Formula; Space group; Functional; Mean density of states in a window of roughly ±0.2 eV centred on E_F [states/eV per atom]
ordered TiS0.5Se0.5Te; Pm; LDA+SOC; 0.445